Computed values

DFT (r2SCAN) gives Na₂SnCd₂Te₄ (space group C2/m, #12) (remark: doubtful) a reciprocal of the direction-averaged inverse hole effective mass of 0.470 m0. DFT (r2SCAN) gives CaSn2As (space group P4/mmm) (remark: doubtful) an average v_F of 8.287 10⁵ m/s. DFT-LDA gives CoNiAg₄ (space group P4/mmm, #123) (fixed CoNiCu₄ cell) a density of states within about 0.2 eV of the Fermi energy of 0.660 states/eV per atom, a spin polarisation of the electronic states near the Fermi level of -45.71 % and a largest on-site spin moment of 1.295 μB. DFT (r2SCAN) predicts that PdAu₂Zn (space group I-4m2, #119) has an electrical resistivity at 300 K of 5 μΩ cm. DFT (PBEsol) predicts that PtFe₂Pd (space group P4/mmm, #123) has a density of states within about 0.4 eV of the Fermi energy of 0.753 states/eV per atom, a spin polarisation of the electronic states near the Fermi level of -40.96 %, a maximum zone-centre phonon frequency ω_max of the modelled cell of 264.2 cm⁻¹ and a largest on-site spin moment of 2.907 μB. hybrid DFT (HSE06) predicts that CdZn₃O₄ (space group R3m, #160) (remark: doubtful: it includes the strain energy of another functional's geometry) has a heat of formation of -1.4 eV/atom. PET-OMat-S (machine-learned potential) gives In₅Si (space group P2/m, #10) an average volume per atom of 26 Å³ per atom. DFT (r2SCAN) predicts that SnSi3 (space group Pmma) (-3% uniaxial strain along [001], other dimensions held) has a density of states within about 0.2 eV of the Fermi energy of 0.097 states/eV per atom, a strain energy per atom of 8.866 meV atom⁻¹ and a uniaxial stress (tension positive) of -4.099 GPa. MACE-MPA-0 (machine-learned potential) gives CoPt₃Ni₄ (space group P4/mmm, #123) a modulus of rigidity (Hill average) of 86.77 GPa, an E_Hill of 230.0 GPa, a second-order elastic constant C11 of 371.6 GPa, a second-order elastic constant C12 of 125.5 GPa, a second-order elastic constant C13 of 181.8 GPa and a second-order elastic constant C33 of 263.9 GPa. MS2 gives Ba₂Zn₂GeSn (space group P-6m2, #187) (remark: doubtful: it includes the strain energy of another functional's geometry) a heat of formation of -0.5 eV/atom. r²SCAN-L gives TaCr₇ (space group I4/mmm, #139) a density of states within about 0.2 eV of the Fermi energy of 0.632 states/eV per atom. PET-OMat-S (machine-learned potential) gives Sc₃PtGa₅ (space group P-62m, #189) a bulk modulus B_0 of 95 GPa.